compound, symmetry, case, theory, calculated band-gap energy [eV]
CsHO(110), "Pnma, No. 62", film thickness 9.2 Å, HISS, 4.80
Zr2VTe6, "C2/m, No. 12", "ultrathin sheet, thickness of 2 layers", HSE06+D3(BJ), 0.00